Simulation summary

B2 NiMn (110) surface, 8.1 Å film by vdW-DF2 -> magnetic moment per atom 2.15 μB per atom
monoclinic hafnium titanate (100) surface (space group C2/m, monoclinic), 10.0 Å film by DFT-PBEsol -> mean NN distance 1.963 angstrom, slab thickness d between the centres of the outermost atoms 8.867 angstrom, closest atom–atom distance 1.908 angstrom
InAlN2 (space group R3m), Pb substituting for Al, 1 in 7 by DFT (LDA) (remark: doubtful) -> total magnetic moment per cell 0.926 μB
TaNbC (space group P3m1), (11-20) surface, 6.3 Å film by DFT-PBE -> work function φ 3.49 eV
orthorhombic ZrTiSi4 (110) surface (space group F222, orthorhombic), 6.4 Å film by DFT-r2SCAN -> work function φ 3.98 eV
wurtzite boron nitride (11-20) surface, 6.4 Å film by revPBE (remark: doubtful: it includes the strain energy of another functional's geometry) -> surface energy γ 2.00 J/m²
hexagonal Cu2TeSe (11-20) surface (space group P-6m2, hexagonal), 6.1 Å film by DFT-PBE -> surface energy γ 0.27 J/m²
monoclinic ZrTiSi2Ge2 (space group P2, monoclinic) by PW91 -> DOS near E_F (about ±0.4 eV) 0.349 states/eV per atom